First-principles data

Compound & Symmetry & Case & Method & Remark & Result \\
\hline
O-deficient, Ba-doped monoclinic ZrO$_2$ (P21/c), 3.12% of cation sites holding Ba and 1.56% of O sites empty for charge neutrality & - & epitaxial constraint: polar phase (001), biaxial strain +2%, orientation of lowest energy for this phase, 1 SQS, Zr$_{31}$BaO$_{63}$ & HSE06 on r2SCAN+rVV10 geometries & not checked against measurements & computed electronic band gap (counting any defect levels) 5.25 eV \\
first transition state in the aqueous cleavage of the Si-H bond of Si(OH)2F-H by F⁻ & - & 3 further explicit waters, etchant at 1 mol/L, associative path; at this point: Si-F forms & B3LYP-D4/C-PCM & - & Si-H bond distance (bond to the leaving group) 1.465 Å; magnitude of the imaginary vibrational frequency 137 1/cm; d(Si–F) of the forming bond 2.279 Å; bond angle between the attacking and departing groups 77 ° \\
Cu(111) (clean surface) & - & (cyclopentadienyl)tris(dimethylamido)hafnium adsorbed on a full inhibitor layer of ethanol (bound by EtOH → C2H5O* + ½ H2; 4.7 per nm²), less one molecule per cell,, surface cell area 1.48 nm², p = 10 Pa & transition-state theory on rev-vdW-DF2//r2SCAN+rVV10 & not checked against measurements; the inhibitors move aside, over an unknown barrier; with estimated vibrations & log10(θ) at adsorption-desorption equilibrium for the intact molecule, 250 °C, reactions ignored -9.4 \\
vacuum-separated HfO$_2$ (110) slab containing 8 cation layers and constructed from the monoclinic structure (space group P21/c) & - & H$_2$O coverage of 4 per 38 Å² on each side & r2SCAN+rVV10 & not checked against measurements & surface stress along the 5.25 Å cell edge (tensile positive) 0.28 N/m; surface stress perpendicular to the 5.25 Å cell edge (tensile positive) 0.13 N/m; magnitude of the surface shear stress along the 5.25 Å cell edge 0.50 N/m \\
an O vacancy near the interface of amorphous HfO2 on amorphous InGa3Zn2O8 & - & 4.4 Å into the amorphous HfO2 from interface 1, at a site bonded to 3 Hf, Fermi level at the VBM of amorphous InGa3Zn2O8, against O2 molecules & HISS & one site in one model; not checked against measurements & defect formation energy in charge state +1 1.61 eV; defect formation energy in charge state 0 6.87 eV \\
SiCl$_3$CH$_3$* → CH$_3$* + SiCl$_3$* on the Si-terminated C49-TiSi$_2$(021) surface (a < c < b) & - & - & RPBE//rev-vdW-DF2 & the reactant is unbound in this method, so this means little & activation barrier relative to the adsorbed reactant 2.18 eV \\
β-Si3N4(0001) with 6.0 NH2 and 6.0 NH per nm² & - & C atom (in C8H24N4Ta; bonded to 3 H and N; one of 8 alike) of the adsorbed product of the step N-H* + Ta(NMe2)5 → N-Ta(NMe2)4* + HNMe2, coverage 0.67 per nm² & HSE06 ΔSCF on r2SCAN+rVV10 geometries & its lab check passed, but had no case like this; the product may have lower forms & carbon 1s ionisation energy referred to the adsorbate-free surface's vacuum level after calibration against a single measured line 289.44 eV \\
solid Zn(C8H14NO2)2 (C8H14NO2 has SMILES CCCN=C(C)C=C([O-])OC) & - & molecular crystal, space group P-1, 2 formula units per primitive cell & rev-vdW-DF2 & this method missed its lab check on differences between like compounds; this functional's sublimation energies depend on the pseudopotentials & electronic sublimation energy (no vibrational corrections) 147.3 kJ/mol; Δ$_{sub}$H at 298 K 143.5 kJ/mol; static sublimation energy without molecular relaxation 159.0 kJ/mol; conformational energy change from the in-crystal to the relaxed gas-phase geometry -11.7 kJ/mol \\
the reaction Pt(CH3)3* → Pt(CH3)2* + CH3* on Si-terminated PtSi(011) (axes b < a < c) & - & - & harmonic transition-state theory on RPBE//rev-vdW-DF2 & no saddle was found on the path & decadic logarithm of the forward rate coefficient in s⁻¹ at 200 °C 13.0; decadic logarithm of the forward rate coefficient in s⁻¹ at 300 °C 13.1; decadic logarithm of the forward rate coefficient in s⁻¹ at 400 °C 13.1 \\
CH$_2$F$_2$ on clean Ge(100)-p(2×2) with buckled dimers & - & associative (non-dissociative) adsorption at 0.78 nm⁻² & r2SCAN+rVV10 & - & sum of the net atomic Bader charges over the adsorbate -0.04 e; adsorbate-induced shift of the vacuum level -0.26 eV \\
C$_2$H$_4$ adlayer on Si-terminated RhSi(011), MnP structure type, axes chosen so that b < a < c & - & surface cell area 1.58 nm² & RPBE//rev-vdW-DF2 & not checked against measurements; a forced packing, past saturation; lies above a mixture of thinner and denser layers in rev-vdW-DF2 & E$_{ads}$ per adsorbate at 5.7 nm⁻² (average, negative = bound) 0.04 eV \\
the aqueous cleavage of the Si-Si bond of Si(OH)3-SiH3 (a cluster model of silicon) by HO2⁻ (keeping its O-O bond) & - & 3 further explicit waters, etchant at 1 mol/L, associative path & ωB97M-V/C-PCM//B3LYP-D4 & this method missed its lab check & ΔG of the reactant complex vs. separated reactants (25 °C) -21.9 kJ/mol; activation free energy from the separated reactants to the first transition state (Si–O bond formation) at 25 °C 9.3 kJ/mol; Gibbs energy change from the separated reactants to the first intermediate (adduct) at 25 °C -9.3 kJ/mol; ΔG(separated reactants → TS2) for Si–Si bond cleavage at 25 °C 14.0 kJ/mol; ΔG of the second intermediate vs. separated reactants (bond broken, new group bound to the center, 25 °C) -17.0 kJ/mol; TS3 free energy referenced to the free reactants (H transfer, 25 °C) -10.7 kJ/mol \\
amorphous Ga-Zn oxide (Ga:Zn = 1:1) & - & Zn atom (neighbours O at 1.90, 1.93 and 1.94 Å; nearest metal Ga at 2.82 Å; 2.62 Å from the defect) at an O vacancy (charge +1; the missing O was bonded to 2 Ga and 1 Zn; nearest metals Ga at 1.8 Å, Ga at 1.9 Å, Zn at 2.6 Å, Ga at 3.5 Å and Ga at 3.8 Å) & r²SCAN & a learned potential made the glass; this form is never the stable one in HSE06 & s contribution to the local spin moment in the PAW sphere -0.001 electrons; α minus β p-electron population in the atom's PAW sphere 0.000 electrons; d-projected spin population within the atomic PAW sphere 0.003 electrons \\
pair of neutral Ni and Kr atoms in vacuum & - & most stable electronic state found, E = 0 for the dissociated atoms & scalar-relativistic PBE0 & not checked against measurements & interaction energy at a separation of 2 Å 1.171 eV; interaction energy at a separation of 2.2 Å 0.495 eV; interaction energy at a separation of 2.4 Å 0.211 eV; interaction energy at a separation of 2.6 Å 0.100 eV; interaction energy at a separation of 2.8 Å 0.054 eV \\
the gas-phase ligand exchange Pt(acac)2 + AlCl3 → Pt(acac)Cl + Al(acac)Cl2 & - & acac: acetylacetonate & transition-state theory with Eckart tunneling on r2SCAN-D4//ωB97X-D3(BJ) & not checked against measurements; the pair may be trapped as a complex & log₁₀ of the rate coefficient in cm³ molecule⁻¹ s⁻¹ at 100 °C in the high-pressure limit -18.4; log₁₀ of the rate coefficient in cm³ molecule⁻¹ s⁻¹ at 200 °C in the high-pressure limit -17.7; log₁₀ of the rate coefficient in cm³ molecule⁻¹ s⁻¹ at 300 °C in the high-pressure limit -17.2; log₁₀ of the rate coefficient in cm³ molecule⁻¹ s⁻¹ at 400 °C in the high-pressure limit -16.9 \\
NH adlayer on the W(110) surface & - & surface cell area 1.14 nm² & optB88-vdW//rev-vdW-DF2 & - & mean formation energy per adsorbate at 12.3 per nm², against NH$_3$(g) and H$_2$(g) -1.37 eV; mean formation energy per adsorbate at 14.1 per nm², against NH$_3$(g) and H$_2$(g) -1.30 eV \\
CoSi$_2$ & #225 & freestanding 0.75 nm (110) film, 4 atomic layers thick, top surface covered by an ordered chlorine overlayer at 5 atoms nm⁻² & r²SCAN & - & relaxed interlayer distance between layers 1 and 2 from the top 1.799 Å; relaxed interlayer distance between layers 2 and 3 from the top 1.903 Å; relaxed interlayer distance between layers 3 and 4 from the top 1.841 Å \\
interstitial O in amorphous Ga-Zn oxide (Ga:Zn = 2:1) & - & charge -1, with O bonded to Ga at 1.88 Å, Ga at 1.96 Å, Zn at 2.08 Å & r²SCAN & a learned potential made the glass; a lower form of another sort isn't counted; the holes would rather be in the valence band & Bader charge on that O atom -1.03 e \\
PO* on Rh(111) & - & - & rev-vdW-DF2 & - & Bader net charge Q$_{ads}$ 0.06 e; ΔWF on adsorption, 1.01 nm² per adsorbate 0.69 eV; highest-frequency harmonic mode of the adsorbate 1206 1/cm \\
bare, unpassivated (110) NiAl & - & F atom (bonded to Al of the surface; one of 2 alike) of reacted SF6 (split into F3S (on Ni) and 3 × F (on Al)), at a coverage of 1.08/nm² & r2SCAN ΔSCF on r2SCAN+rVV10 geometries & not checked against measurements; other products may be lower & F 1s core-level shift (CLS) from F bound to S in gas-phase SF$_6$ after conversion to the vacuum scale by adding the adsorbate-free surface's work function -6.58 eV; F 1s initial-state shift vs. S-bound F in SF$_6$(g), adsorbate-free surface work function added -3.31 eV; final-state component ΔE$_{final}$ of the F 1s shift from F bonded to S in SF$_6$ gas, after addition of the work function of the surface without adsorbate -3.27 eV \\
8-formula-unit perovskite CaTiO$_3$ cell containing 2 La in place of Ca and 1 vacant Ca site & - & lowest arrangement found, stress-free, space group Pmm2, pseudocubic axes a ≤ b ≤ c & r2SCAN+rVV10 & not checked against measurements; the perovskite cell's tilts and polarity may come from its cation order; includes local shifts around the defects & avg. Ti polar shift ∥ a 0.000 Å; mean Ti polar displacement ⟨u$_b$⟩ 0.000 Å; site-averaged Ti polar displacement δ$_c$ 0.136 Å \\
single ruthenium adatom at the In-substituted A step (square microfacet) of Ru(0001), In in every third edge site & - & - & transition-state theory on r2SCAN+rVV10 with PBEsol's prefactor & this method missed its lab check on barriers; the adatom is metastable, as it's lower once it enters or rearranges the surface; the program warned about an electronic state; the slab's magnetism may be an artefact; the added element's arrangement is assumed; the prefactor is assumed, and may be tenfold off & k$_{ex}$,down per path (T = 25 °C) 140000 s⁻¹; k$_{ex}$,down per path (T = 100 °C) 4.2e+06 s⁻¹; k$_{ex}$,down per path (T = 250 °C) 2.1e+08 s⁻¹; k$_{ex}$,down per path (T = 400 °C) 1.8e+09 s⁻¹ \\
a-Ga$_2$O$_3$ & - & O atom (bonded to 4 Ga; 3.22 Å from the defect) at interstitial H (charge -1; as a hydroxyl; nearest metals Ga at 2.6 Å, Ga at 2.6 Å, Ga at 2.8 Å, Ga at 2.9 Å and Ga at 3.1 Å) & r²SCAN & such values missed their lab check; a learned potential made the glass; metals trap two of the electrons, and in HSE06 such forms are almost never as stable as charge +1; includes a lasting rearrangement of the glass & ¹⁷O C_Q -3.62 MHz; asymmetry parameter η of the electric field gradient tensor 0.84 \\
B$_4$RhY & #55 & geometry optimized at the r²SCAN level, axis convention c < a < b & PBEsol & - & G/A (ballistic) across (001) 0.260 ×10¹⁵ S/m²; G/A (ballistic) across (100) 0.326 ×10¹⁵ S/m²; G/A (ballistic) across (010) 0.355 ×10¹⁵ S/m²; G/A (ballistic) across (110) 0.339 ×10¹⁵ S/m²; G/A (ballistic) across (101) 0.282 ×10¹⁵ S/m²; G/A (ballistic) across (011) 0.272 ×10¹⁵ S/m² \\